| crystal | space group | case | method | remark | result |
|---|---|---|---|---|---|
| cubic TiZrMoIr | F4̄3m | on the lattice of TiTaMoIr | r²SCAN | - | λ 0.680; mean free path le of conduction electrons at room temperature 6.036 nm |
| chalcopyrite ZnSnSb₂ | - | -2% uniaxial strain along [110] | GGA-PBEsol | without LO-TO splitting | highest-frequency Γ mode without LO–TO splitting 208 cm-1 |